First-principles data

Sc4ZrPd5 (space group P4/mmm), Mg substituting for Sc (site 2 of 2), 12.5% Mg / DFT-HSE06 / DOS within ~0.4 eV of EF 0.590 states/eV per atom
Ti2IrCo (space group R-3m), Au substituting for Co, 1 in 8 / DFT-r2SCAN / DOS within ~0.4 eV of EF 0.634 states/eV per atom / spin polarization ratio near the Fermi energy 2.62 % / total spin moment per cell 0.752 μB / maximum local spin moment 1.684 μB
Mg5RhCu4 (space group P4/mmm), neutral Mg-on-Cu antisite (14-fold site), 40-atom cell / DFT-HSE06 / DOS within ~0.4 eV of EF 0.252 states/eV per atom
L12 TaCo3, W replacing Ta (W_{Ta}), 25% W-doped / r²SCAN+SOC / DOS within ~0.4 eV of EF 0.778 states/eV per atom
Mg2RuSn (space group P63/mmc), neutral Sn-on-Mg antisite defect (Sn_{Mg}), cell size N_atoms = 32 / DFT-PBEsol (remark: doubtful: the average over energy may be far from the value at the Fermi level itself, and can even change the other way) / DOS within ~0.4 eV of EF 0.567 states/eV per atom
Mn6Fe2Co3Ge (space group Amm2) / optPBE-vdW / DOS within ~0.4 eV of EF 0.934 states/eV per atom / spin polarization ratio near the Fermi energy 51.21 % / maximum local spin moment 2.588 μB
Fe5Co3B8 (space group Pmm2), C replacing B (C_{B}) (site 6 of 8), 12.5% C-doped / BEEF-vdW / DOS within ~0.4 eV of EF 0.658 states/eV per atom / spin polarization ratio near the Fermi energy -25.17 % / total spin moment per cell 3.706 μB / maximum local spin moment 1.233 μB
Ag2FeCuAs2O8 (space group P-4) / DFT-r2SCAN / DOS within ~0.4 eV of EF 0.174 states/eV per atom / spin polarization ratio near the Fermi energy -99.49 % / maximum local spin moment 3.609 μB / ΔH_mix relative to AgCuAsO4 (I-4) and AgFeAsO4 (I-4) -4.647 meV/atom
Fe2Co5Pd5 (space group C2/m) / DFT-PBEsol / DOS within ~0.4 eV of EF 0.960 states/eV per atom / spin polarization ratio near the Fermi energy -64.79 % / maximum local spin moment 2.961 μB
PdCu5Zn6 (space group Cmmm), neutral vacant Cu site (Va_{Cu}) (site 2 of 3), cell size N_atoms = 36 / DFT-PBEsol / DOS within ~0.4 eV of EF 0.297 states/eV per atom
Ta2MoWSe8 (space group Pm) / HSE06+D3(BJ) / DOS within ~0.4 eV of EF 0.278 states/eV per atom
K4W2OCl10 (space group Fmmm), Br replacing Cl (Br_{Cl}) (3-fold site), 1/20 substitution / DFT-PBEsol (remark: doubtful: it relaxed to a cell whose proportions differ from the given one's by over 8%) / DOS within ~0.4 eV of EF 0.604 states/eV per atom
Mo4Al3 (space group I4/mmm), neutral vacant Mo site (Va_{Mo}) (next to 5 Al and 9 Mo), cell size N_atoms = 35 / DFT-PBEsol / DOS within ~0.4 eV of EF 0.506 states/eV per atom
Fe5Co3B4 (space group Cm), Ni replacing Fe (Ni_{Fe}) (site 4 of 5), 1/15 substitution / DFT-HSE06 / DOS within ~0.4 eV of EF 0.276 states/eV per atom / spin polarization ratio near the Fermi energy -13.93 % / total spin moment per cell 51.16 μB / maximum local spin moment 3.060 μB
Sc3In5 (space group Cmmm), Ga substituting for In (site 3 of 3), 1 in 20 / DFT (LDA) / DOS within ~0.4 eV of EF 0.651 states/eV per atom
ordered HfSe1.25Te0.75 (space group P3m1), P replacing Se (P_{Se}) (site 3 of 5), 1/15 substitution / OFR2 (remark: doubtful: the average over energy may be far from the value at the Fermi level itself, and can even change the other way) / DOS within ~0.4 eV of EF 0.173 states/eV per atom
TiRh4Al3 (space group P4/mmm) / DFT-r2SCAN / DOS within ~0.4 eV of EF 0.513 states/eV per atom
ordered Ta0.5Nb0.5W7 (space group Cmmm), neutral Ta-on-W antisite defect (Ta_{W}) (site 2 of 6), cell size N_atoms = 32 / r²SCAN+SOC / DOS within ~0.4 eV of EF 0.347 states/eV per atom
Pd7SnGe2 (space group Fmmm) / DFT-r2SCAN / DOS within ~0.4 eV of EF 0.322 states/eV per atom
La3RhAl3Ge2 (space group P31m), neutral Al-on-Ge antisite defect (Al_{Ge}), cell size N_atoms = 27 / DFT-HSE06 / DOS within ~0.4 eV of EF 0.299 states/eV per atom
Au2In3Sn (space group P-4m2) / OFR2 / DOS within ~0.4 eV of EF 0.347 states/eV per atom
Ba2La4Sb3O2 (space group I4/mmm), neutral interstitial B atom (B_{i}), cell size N_atoms = 33 / r²SCAN+D3(BJ) / DOS within ~0.4 eV of EF 0.404 states/eV per atom
ZrNi4Ag (space group F-43m), Au replacing Ag (Au_{Ag}), 1/4 substitution / MS0 / DOS within ~0.4 eV of EF 0.615 states/eV per atom
ZrMn4In (space group F-43m) / DFT-HSE06 / DOS within ~0.4 eV of EF 0.403 states/eV per atom / spin polarization ratio near the Fermi energy -33.25 % / maximum local spin moment 4.170 μB